Q: What does HSE06 give for kesterite Ag2ZnSiS4?
A: The conduction-band effective mass is 0.23 mₑ.

Q: What does PBEsol give for Cu2CdHfSe2Te2 (space group Fmm2)?
A: The θD^el is 125.5 K.

Q: What does r²SCAN-L give for Cs4InF5 (space group I4)?
A: The conduction-band effective mass is 1.02 mₑ.

Task: estimate the PBEsol result for Sr4OSe3 (space group P4/mmm) (remark: without LO-TO splitting).
Answer: top zone-centre optical mode 302 cm⁻¹